Calculated properties

According to r²SCAN, rhenium silicide (Re$_{2}$Si) (I4/mmm) has an enthalpy of formation of -0.22 eV atom⁻¹.
At the r²SCAN level, lithium titanium nitride (Li$_{2}$TiN$_{2}$) (P$\bar{3}$m1) shows an enthalpy of formation of -1.23 eV atom⁻¹.
At the HSE06 level, lithium rhodium fluoride (LiRhF$_{4}$) (P2$_{1}$/c) shows an enthalpy of formation of -2.24 eV atom⁻¹.
At the HSE06+D3 level, mercury aluminum telluride (HgAl$_{2}$Te$_{4}$) (I$\bar{4}$2m) shows an enthalpy of formation of -0.43 eV atom⁻¹.
At the r²SCAN level, intermetallic CaDyNi$_{4}$ (F$\bar{4}$3m) shows an enthalpy of formation of -0.27 eV atom⁻¹.
According to r2SCAN+rVV10, hafnium molybdenum sulfide (HfMoS) (P4/nmm) has an enthalpy of formation of -1.01 eV atom⁻¹.
At the r²SCAN level, AcPdGaSi2 (I4mm) shows an enthalpy of formation of -0.69 eV atom⁻¹.
According to r2SCAN+rVV10, strontium scandium iridium antimonide (Sr$_{2}$ScIrSb$_{2}$) (P$\bar{4}$m2) has an enthalpy of formation of -0.89 eV atom⁻¹.